When antiperovskite Ca₃GeN is calculated with HSE06 hybrid DFT, the density of states within about 0.4 eV of the Fermi level is 0.544 states/eV per atom. When V_Y⁰ in Mg₃Y₃PdGa₂ in No. 157 (relative to the pure elements, supercell of 27 atoms) is calculated with SevenNet-l3i5 (machine-learned potential), the defect formation energy is 2.48 eV. We ran r2SCAN meta-GGA on the Hf₂Ir (1 0 0) surface in No. 139 (6.5-Å-thick slab) and found that its mean distance to the nearest neighbour is 2.640 Å, its distance between the film's outermost nuclei is 4.848 Å and its shortest distance between two atoms is 2.610 Å. We ran OFR2 on the RhZnSn (1 1 0) surface in No. 216 (10.7-Å-thick slab) (remark: doubtful: it includes the strain energy of another functional's geometry) and found that its surface energy is 1.13 J/m2. We ran BLYP on the ZrHgS₂ (112̄0) surface in No. 166 (7.2-Å-thick slab) and found that its ionization energy is 4.35 eV. When Mn_Ge in A15 V₃Ge (1 in every 8 substituted) is calculated with r2SCAN meta-GGA, the lattice constant a is 4.722 Å, the mean distance from the doped site to its 12 nearest neighbours is 2.602 Å and the change in volume per atom is -0.911 %. We ran HSE06 hybrid DFT on the In₅PAsSb₃ (0 1 0) surface in No. 44 (4.5-Å-thick slab) and found that its electron affinity is 3.72 eV. When V_Ga⁰ (site 1 of 3) in Mg₆Ga₅Al in No. 71 (relative to the pure elements, supercell of 36 atoms) is calculated with DFT (PBEsol), the defect formation energy is 0.82 eV. When PbGeSn₄S₄TeSe in No. 8 is calculated with r2SCAN meta-GGA, the hole mass (harmonic mean over directions) is 0.281 m_e. When Bi_S (next to 3 Cr and 1 Ni) in Cr₄NiGaS₈ in No. 119 (1 in every 16 substituted) is calculated with DFT (PBEsol), the substitution energy is 2.60 eV. We ran DFT (PBEsol) on the CoCuSnBi (112̄0) surface in No. 156 (6.1-Å-thick slab) and found that its density of states within about 0.2 eV of the Fermi level is 0.851 states/eV per atom. When the (100) surface of CaBiS2Br in C2/m (13.2 Å film) is calculated with HSE06 hybrid DFT, the calculated smallest direct gap is 2.073 eV.